rev-vdW-DF2 gives an ordered monolayer of the thiol C4H10S (R-SH → RS* + ½ H2, R = butyl) on adsorbate-free Ag(111) surface (molecules packed at 3.97 per nm², 2 to a cell) (remark: not checked against measurements; without the metal adatoms that real thiolates bind) a SAM formation energy per molecule vs the unfunctionalized surface and gas-phase precursor (negative if exothermic) of -0.98 eV and a monolayer formation energy per unit area from the uncoated surface and the gas (negative if favourable) of -3.9 eV/nm². ωB97M-V//PBE0-D3(BJ) predicts that the gas-phase reaction ZnCl2(NMe3) → ZnCl2 + NMe3 (remark: not checked against measurements) has a bond dissociation enthalpy at 298 K of 101.1 kJ/mol, a Gibbs energy change on reaction at 298 K and 1 bar of 61 kJ/mol, a Gibbs energy change on reaction at 500 K and 1 bar of 33 kJ/mol and a Gibbs energy change on reaction at 700 K and 1 bar of 5 kJ/mol.